Calculated properties

Task: estimate the DFT-PBEsol result for GeSiC₂ (space group P3m1).
Answer: total (electronic + ionic) dielectric constant 11

Q: What does DFT-PBEsol give for MgBe₃O₄ (space group Pm)?
A: The total (electronic + ionic) dielectric constant is 8.

Q: What does DFT-PBEsol give for PbK₂GeO₄ (space group C2)?
A: The total (electronic + ionic) dielectric constant is 14.

Q: What does DFT-PBEsol give for AlGaP₂ (space group P4̄m2) ([100] axis strained by +3%, remaining dimensions unchanged)?
A: The total (electronic + ionic) dielectric constant is 12.

Task: estimate the DFT-PBEsol result for zircon-type scandium phosphate (space group I4₁/amd) ((001) biaxial strain, ε = +1%).
Answer: total (electronic + ionic) dielectric constant 12

Task: estimate the DFT-PBEsol result for InY₂N₃ (space group I4/mmm) (remark: doubtful).
Answer: total (electronic + ionic) dielectric constant 60

Task: estimate the DFT-PBE result for lanthanum oxytelluride (La₂O₂Te) (space group I4/mmm) (under biaxial strain of +2% in the (001) plane, other dimensions fixed) (remark: doubtful).
Answer: total (electronic + ionic) dielectric constant 37

Q: What does DFT-r2SCAN give for AlGa₅N₆ (space group P3m1) ((101̄0) biaxial strain, ε = -2.4%)?
A: The total (electronic + ionic) dielectric constant is 9.